| formula | space group | system | theory | remark | ¹⁸¹Ta hyperfine matrix eigenvalue with the smallest absolute value [MHz] | intermediate-magnitude principal value of the ¹⁸¹Ta hyperfine coupling tensor [MHz] | ¹⁸¹Ta A-tensor principal component with the largest absolute value [MHz] |
|---|---|---|---|---|---|---|---|
| ferroelectric orthorhombic hafnium oxide | - | Sr–Ta complex (Sr$_\text{Hf}$–Ta$_\text{Hf}$), charge 0, spin 1/2, about C1 symmetry, nucleus: Ta with 7 O at 1.85 to 2.27 Å, part of the defect, 3.71 Å from the atom with the most spin | HSE06 | transition-metal guests' couplings missed their lab check; this charge is never the stable one; the PAW potential made test molecules' isotropic parts too large; the electron may be partly the host's own; the isotropic part lacks core polarization; in a test radical the isotropic part was over 25% off the all-electron value | -0.12 | -0.45 | -0.53 |
| HZO | Pc | Ta atom occupying a Hf lattice site, polar orthorhombic phase, Hf and Zr in alternate (001) planes, charge -2, spin 1/2, about C1 symmetry, nucleus: Ta with 6 O at 2.06 to 2.36 Å, part of the defect and with the most spin | HSE06 | transition-metal guests' couplings missed their lab check; this charge is never the stable one; much of the isotropic part may be the PAW potential's error; the PAW potential made test molecules' isotropic parts too large; the orbital term is left out, and may be large; the isotropic part lacks core polarization; in a test radical the isotropic part was over 25% off the all-electron value | -109 | -222 | -273 |